Simulation summary

DFT-r2SCAN run on BiTi8O7 [Cmmm] (remark: the magnetic order is undecided) finished: maximum local magnetic moment = 0.29 μB, volume magnetization μ0M = 0.05 T, Fermi-level spin polarization magnitude = 26 %, energy change from FM to the most stable non-FM ordering = 1 meV per magnetic atom